formula, symmetry, system, theory, remark, total magnetic moment per atom [μB per atom]
VSb4, #15, -, LDA, -, 0.0
LaAuCo2, #160, -, revTPSS, -, 0.7
α-O, #12, at 1.5 GPa, BLYP+D3, -, 1.0
Pb4ZnCuO6, #12, -, AM05, "doubtful: the run may have ended in a false, metastable or unconverged electronic or spin state", 0.0
CrIr5, #65, -, WC, -, 0.1
Sc3Co2Ga, #123, -, r²SCAN, -, 0.2
1T-VS2, -, +3.38% shear strain between [11-20] and [0001], r2SCAN+D3(BJ), -, 0.3
Hf2Mn2Al3, #191, -, LDA, not the ground state, 0.5
γ-Ni2SiO4, -, +1.5% biaxial strain in the (111) plane, r²SCAN, -, 0.6
Fe9AlZn2, P-3m1, -, HSE, -, 2.2
FePt2Ni, P4/mmm, -0.75% uniaxial strain along [001], rev-vdW-DF2, -, 1.2
GdTeSe2O, #129, +3.6% shear strain between [100] and [001], HSE, -, 1.4